| Compound | Space group | Case | Theory | Result |
|---|---|---|---|---|
| Y2Sc2AlN5(100) surface | #12 | 9.4 Å slab | r2SCAN+SOC | work function 2.84 eV |
| Si7C5Ge2 | #44 | neutral V_Si defect (site 3 of 4), 28-atom simulation cell, with respect to the elemental phases | r²SCAN | ΔE_f 0.80 eV |
| Zr2Pt2GaBi | #122 | - | PET-OMat-S (machine-learned potential) | polycrystalline shear modulus in the Voigt-Reuss-Hill approximation 55.79 GPa; VRH-averaged elastic modulus E 145.3 GPa; second-order elastic constant C11 189.0 GPa; second-order elastic constant C12 91.14 GPa; second-order elastic constant C13 89.33 GPa; second-order elastic constant C33 185.6 GPa |
| NbIr3 | Pm-3m | Li substituting for Nb, 1 in 8 | PET-OMAD-S (machine-learned potential) | ΔE_sub 1.86 eV |